Computed values

| Crystal | Symmetry | System | Method | Result |
|---|---|---|---|---|
| Ti5Si3Ge2 | Cm | on the lattice of Sn5Si3Ge2 | r2SCAN meta-GGA | mean distance to the nearest neighbour 2.529 Å; mean distance from the Ti site to its 4 nearest neighbours 2.640 Å |
| Y2ZrO3 | No. 164 | - | LAK | calculated band gap 0.00 eV |